Calculated properties

| formula | space group | method | formation energy per atom [eV atom⁻¹] |
|---|---|---|---|
| CoVTe4 | Pmn21 | r2SCAN+rVV10 | -0.30 |
| tetragonal TmBi2O4Br | #123 | r²SCAN | -2.21 |
| monoclinic C12H24AgI3S6 | #12 | r2SCAN+rVV10 | -0.12 |
| triclinic Pd2OF2 | #1 | r²SCAN | -0.95 |
| Nb14MoRu | Cmmm | r²SCAN | -0.09 |
| triclinic C10H10CoF6O5 | #2 | r2SCAN+rVV10 | -0.83 |
| monoclinic Ca2Pd2In3 | #12 | r²SCAN | -0.70 |
| Na3SmEr2Te6 | C2/m | r2SCAN+rVV10 | -1.56 |
| monoclinic C2H8ClNS | #14 | r2SCAN+rVV10 | -0.35 |
| A15 V3Pd | #223 | r²SCAN | -0.16 |
| tetragonal AgMgZn2Se4 | #121 | r2SCAN+rVV10 | -0.69 |
| CaScMgIn | F-43m | r²SCAN | -0.31 |
| orthorhombic VRuRhIr | #47 | r²SCAN | -0.38 |
| tetragonal ScPd7Ge2 | #139 | r²SCAN | -0.65 |
| cubic VFeCoBe | #216 | r²SCAN | -0.18 |
| HfNbS4 | C2/m | r2SCAN+rVV10 | -1.45 |
| monoclinic ZrTa6C3S6 | #12 | r²SCAN | -1.13 |
| monoclinic C7H8O5 | #15 | r2SCAN+rVV10 | -0.51 |
| tetragonal Pt6ZnAl | #123 | r²SCAN | -0.54 |
| orthorhombic RbCaGaF6 | #74 | r²SCAN | -3.40 |
| tetragonal K2CuBr4 | #123 | r2SCAN+rVV10 | -1.29 |
| orthorhombic Ba3Al2SnGe | #44 | r²SCAN | -0.60 |
| orthorhombic CoAlGe | #62 | r²SCAN | -0.23 |
| YIrPdIn | F-43m | r²SCAN | -0.72 |
| hexagonal DyCu3Ga2 | #191 | r²SCAN | -0.36 |
| tetragonal Sr2GaO3Cl | #129 | r²SCAN | -2.74 |
| monoclinic InPS4 | #14 | r2SCAN+rVV10 | -0.47 |
| tetragonal Ba2CaCu3O6 | #123 | r2SCAN+U | -1.92 |
| orthorhombic LaAu10Bi | #47 | r²SCAN | -0.23 |
| rhombohedral Fe3ZnGe | #166 | r²SCAN | 0.08 |
| orthorhombic ScTi2NiCu2Al3 | #38 | r²SCAN | -0.45 |
| Ag3Sn4 | C2/m | r²SCAN | 0.11 |